Calculated properties

1. aqueous-phase Si–H bond breaking induced by F⁻ in the SiH(SiH3)(OH)–H cluster representing Si, plus 3 explicit H2O, etchant conc. 1 M, proceeding associatively: LC-ωPBE-D3(BJ)/SMD//B3LYP-D4 (remark: this method missed its lab check; the change with temperature is unreliable) log10 of the Eyring rate constant per bond (s⁻¹) at 80 °C and 1 M etchant -2.4
2. water-induced Si-C bond scission in the Si(OH)3-CH2SiH3 cluster model of SiC or SiCO in aqueous solution, 6 additional explicit water molecules, pure water, associative mechanism: PBE0-D3(BJ)/SMD//B3LYP-D4 (remark: this method missed its lab check; the change with temperature is unreliable) log10 of the pseudo-first-order Eyring rate constant per bond in s⁻¹ at 80 °C in pure water -13.4, log10 of the pseudo-first-order Eyring rate constant per bond in s⁻¹ at 160 °C in pure water -10.5
3. aqueous oxidation of the Si-H bond of SiH3-H by peracetic acid with HF, 3 additional explicit water molecules, 1 M preassociated etchant, single-step oxidation: r2SCAN-D4/SMD//B3LYP-D4 (remark: this method missed its lab check; the change with temperature is unreliable) decadic logarithm of the Eyring–Polanyi rate per bond in s⁻¹ at 80 °C with the pre-formed etchant complex at 1 mol dm⁻³ -0.9
4. the aqueous cleavage of the Ge-Ge bond of GeH2-Ge on an edge of a ten-atom cage cut from germanium and capped with H, as on a (100) face (a cluster model of germanium) by HF2⁻, 3 further explicit waters, etchant at 1 mol/L, direct path with no adduct: LC-ωPBE-D3(BJ)/SMD//B3LYP-D4 (remark: this method missed its lab check; the change with temperature is unreliable; rough, as its top isn't a saddle; ωB97M-V's barriers for Ge and SiGe are far above those from measured etch rates) log10 of the Eyring rate constant per bond (s⁻¹) at 80 °C and 1 M etchant -14.2
5. rupture of the Si–N linkage of Si(NHSiH3)(NH2)2–NH2 (a molecular model of silicon nitride) by H3PO4 and H3O⁺ acting together in water, 3 extra explicit H2O, [preassociated etchant] = 1 M, associative mechanism: LC-ωPBE-D3(BJ)/SMD//B3LYP-D4 (remark: this method missed its lab check; the change with temperature is unreliable; ωB97M-V's Si-N barriers are far below those from measured etch rates) decadic logarithm of the Eyring–Polanyi rate per bond in s⁻¹ at 80 °C with the pre-formed etchant complex at 1 mol dm⁻³ 6.5, decadic logarithm of the Eyring–Polanyi rate per bond in s⁻¹ at 160 °C with the pre-formed etchant complex at 1 mol dm⁻³ 7.9
6. aqueous cleavage of the Si-H bond of Si-H on the dimer of a nine-atom cage cut from Si(100) and capped with H (a cluster model of silicon) by NH2O⁻, plus 3 explicit H2O, etchant conc. 1 M, proceeding associatively: ωB97M-V/C-PCM//B3LYP-D4 (remark: this method missed its lab check; the change with temperature is unreliable) log10 of the Eyring rate constant per bond (s⁻¹) at 80 °C and 1 M etchant 1.5
7. HF2⁻-induced Si–O bond scission in Si(CH3)(OH)2–OSiH3 (low-k OSG cluster model) in aqueous solution, plus 2 explicit H2O, etchant conc. 1 M, proceeding associatively: PBE0-D3(BJ)/SMD//B3LYP-D4 (remark: this method missed its lab check; the change with temperature is unreliable) log10 of the Eyring rate constant per bond (s⁻¹) at 80 °C and 1 M etchant 2.5
8. H3PO4-assisted hydrolysis of the Si–H bond in SiF3-H in aqueous solution, plus 3 explicit H2O, etchant conc. 1 M, proceeding associatively: ωB97M-V/C-PCM//B3LYP-D4 (remark: this method missed its lab check; the change with temperature is unreliable) log10 of the Eyring rate constant per bond (s⁻¹) at 80 °C and 1 M etchant 0.9, log10 of the Eyring rate constant per bond (s⁻¹) at 160 °C and 1 M etchant 1.5
9. water attack on B(OH)2–OSi(OH)3 with B–O bond rupture in the aqueous phase (molecular model of borosilicate glass), 6 additional explicit water molecules, pure water, associative mechanism: LC-ωPBE-D3(BJ)/SMD//B3LYP-D4 (remark: this method missed its lab check; the change with temperature is unreliable) log10 of the pseudo-first-order Eyring rate constant per bond in s⁻¹ at 80 °C in pure water 5.4, log10 of the pseudo-first-order Eyring rate constant per bond in s⁻¹ at 160 °C in pure water 4.9
10. the aqueous cleavage of the Ge-Ge bond of Ge(OH)2-Ge on an edge of a ten-atom cage cut from germanium and capped with H, as on a (100) face (a cluster model of germanium) by water, 3 further explicit waters, in pure water, direct path with no adduct: r2SCAN-D4/SMD//B3LYP-D4 (remark: this method missed its lab check; the change with temperature is unreliable; rough, as its top isn't a saddle; ωB97M-V's barriers for Ge and SiGe are far above those from measured etch rates) log10 of the pseudo-first-order Eyring rate constant per bond in s⁻¹ at 80 °C in pure water -6.4, log10 of the pseudo-first-order Eyring rate constant per bond in s⁻¹ at 160 °C in pure water -4.5
11. Ti–N bond cleavage in Ti(OH)3-NHTi(OH)3 (a cluster model of an oxidized titanium nitride surface) by NH3 in aqueous solution, explicit solvation by 3 further H2O, 1 mol dm⁻³ etchant, mechanism in which the metal first coordinates the new ligand: PBE0-D3(BJ)/SMD//B3LYP-D4 (remark: this method missed its lab check; the change with temperature is unreliable; the metal has fewer neighbors than in many solids, so may react far more easily than its film; the metal may hold too few waters; ωB97M-V's barriers on metals are below measured ones; forms with a further bridge, which can be much lower, were left out) log10 of the Eyring rate constant per bond (s⁻¹) at 80 °C and 1 M etchant 7.8
12. the aqueous cleavage of the Sn-O bond of Sn(CH3)2(OH)-OSn(OH)2CH3 (a cluster model of a tin-oxo resist) by HCl, 3 further explicit waters, etchant at 1 mol/L, its parts already together, a path on which the metal first binds the new group: ωB97M-V/C-PCM//B3LYP-D4 (remark: this method missed its lab check; the change with temperature is unreliable; the vibrations don't confirm a saddle; a lower path may exist; the metal has fewer neighbors than in many solids, so may react far more easily than its film; the metal may hold too few waters; ωB97M-V's barriers on metals are below measured ones; forms with a further bridge, which can be much lower, were left out) decadic logarithm of the Eyring–Polanyi rate per bond in s⁻¹ at 80 °C with the pre-formed etchant complex at 1 mol dm⁻³ 8.3